Simulation summary

| Crystal | Symmetry | System | Functional | Remark | Result |
|---|---|---|---|---|---|
| TiW2ZrSi4 | Pmm2 | on the lattice of TiW2TaSi4 | MS2 | - | electronic density of states near the Fermi level (within about 0.2 eV) 0.474 states/eV per atom |
| AgZn2OH3 | P4/mmm | - | DFT-PBEsol | - | electronic density of states near the Fermi level (within about 0.2 eV) 0.114 states/eV per atom |
| Ta$_{2}$GaAl | #47 | (001)-plane biaxial strain: -2.25%, cell clamped out of plane | DFT-PBE | - | electronic density of states near the Fermi level (within about 0.2 eV) 0.384 states/eV per atom; mean Fermi velocity ⟨v$_{F}$⟩ 5.876 10⁵ m/s |
| PdNiCu$_{2}$Sn$_{4}$ | #164 | cell parameters taken from PdNiAu$_{2}$Sn$_{4}$ | DFT (r2SCAN) | - | electronic density of states near the Fermi level (within about 0.2 eV) 0.386 states/eV per atom |
| Co$_{3}$NiCu$_{4}$ | #5 | - | PW91 | - | electronic density of states near the Fermi level (within about 0.2 eV) 1.015 states/eV per atom; spin polarisation near the Fermi level -68.79 %; highest spin magnetic moment among all atomic sites 1.595 μB |
| BaCuNiSb2 | I-4m2 | on the lattice of BaCuNiAs2 | DFT-PBEsol | - | electronic density of states near the Fermi level (within about 0.2 eV) 0.397 states/eV per atom |
| NiCu | #187 | - | DFT-PBEsol | doubtful: the k-mesh, or the interpolation on it, may be too coarse | electronic density of states near the Fermi level (within about 0.2 eV) 0.833 states/eV per atom; mean Fermi velocity ⟨v$_{F}$⟩ 3.442 10⁵ m/s |
| ScMnCo | #74 | - | WC | not the ground state | electronic density of states near the Fermi level (within about 0.2 eV) 0.919 states/eV per atom; spin polarisation near the Fermi level 4.67 %; highest spin magnetic moment among all atomic sites 0.997 μB |
| PdNb$_{2}$S$_{3}$Se$_{3}$ | #8 | - | vdW-DF2 | - | electronic density of states near the Fermi level (within about 0.2 eV) 0.162 states/eV per atom |
| Au$_{3}$In$_{3}$N$_{2}$Sb$_{2}$ | #99 | - | DFT-PBE | - | electronic density of states near the Fermi level (within about 0.2 eV) 0.460 states/eV per atom |
| Ti$_{4}$Si$_{3}$Ge | #69 | -1.2% [001] uniaxial strain | LAK | - | electronic density of states near the Fermi level (within about 0.2 eV) 0.535 states/eV per atom |
| TaNbN2 | P3m1 | - | DFT-PBE | - | electronic density of states near the Fermi level (within about 0.2 eV) 0.253 states/eV per atom; mean Fermi velocity ⟨v$_{F}$⟩ 3.202 10⁵ m/s |